Computed values

Formula & Space group & Case & Method & Result \\
\hline
Mo2GaC & P-6m2 & - & DFT (PBEsol) & bulk modulus B 232 GPa \\
orthorhombic InGa2AlAs4 & No. 38 & -3% uniaxial strain along [100], other dimensions held & HSE06 hybrid DFT & theoretical minimum direct band gap 1.143 eV; energy relative to the unstrained structure 9.298 meV/atom; tension-positive uniaxial stress -4.194 GPa \\